Calculated properties

Cs3SbO4 [Pnma]
functional: r2SCAN+rVV10 and r2SCAN
electron Frohlich coupling: 3.39
electron polaron binding: 103 meV
electron polaron mass: 0.95 m_e
hole Frohlich coupling: 10.6
mean longitudinal polar phonon: 29 meV

Nb₃AgO₈ [Ibam]
functional: r²SCAN
highest phonon frequency: 861 cm-1

In₂MgP₂ [P6₃/mmc]
functional: r²SCAN
rms displacement along one axis at 0 K (Mg): 0.067 Å
rms displacement along one axis at 0 K (In): 0.042 Å
rms displacement along one axis at 0 K (P): 0.054 Å

ZrHfS₆ [Pm], holes
functional: HSE06 with spin–orbit coupling
Seebeck coefficient at 300 K (doping 1e+18 per cm³): 604 μV/K
Seebeck coefficient at 300 K (doping 1e+19 per cm³): 406 μV/K
Seebeck coefficient at 300 K (doping 1e+20 per cm³): 217 μV/K
Seebeck coefficient at 300 K (doping 1e+21 per cm³): 67 μV/K

LiNbO3-type OsLiO₃ [R3c], T = 600 K
functional: r²SCAN
lattice thermal conductivity: 7.9 W/(m K)
isotopically pure lattice thermal conductivity: 7.9 W/(m K)
lattice thermal conductivity in 100 nm grains: 5.8 W/(m K)
lattice thermal diffusivity: 2.0 mm²/s
isochoric heat capacity: 3.89 MJ/(m³ K)
heat capacity weighted anharmonic linewidth percent of frequency: 3.9

Ba3Nb16O23 [Cmmm]
functional: r²SCAN
remark: without LO-TO splitting
top optical phonon: 596 cm-1

InAuTi [F4̄3m]
functional: r²SCAN
static permittivity: 29.1

IrSrTeO₆ [P312]
functional: r²SCAN
highest phonon frequency: 693 cm-1
highest longitudinal phonon frequency at gamma: 685 cm-1
mean phonon frequency: 366 cm-1
Debye temperature of the mean phonon frequency: 702 K
widest phonon gap: 101 cm-1
zero point energy: 68.0 meV/atom

Ba2Ru3O10 [C2/m]
functional: r²SCAN
energy of formation: -1.70 eV/atom

Li2Fe3SnO8 [Cc]
functional: r2SCAN+U
energy of formation: -1.80 eV/atom

langasite-type NbGa₃Ba₃Si₂O₁₄, T = 600 K
functional: r²SCAN
cubic forces at classical thermal displacements percent of harmonic: 22
four phonon percent of heat carrying phonons scattering: 16
tunnelling percent of conductivity: 35

Cu₂La₂O₂TeSe [P4mm], holes
functional: r2SCAN with spin–orbit coupling
Seebeck coefficient at 900 K (doping 1e+18 per cm³): 655 μV/K
Seebeck coefficient at 900 K (doping 1e+19 per cm³): 458 μV/K
Seebeck coefficient at 900 K (doping 1e+20 per cm³): 269 μV/K
Seebeck coefficient at 900 K (doping 1e+21 per cm³): 120 μV/K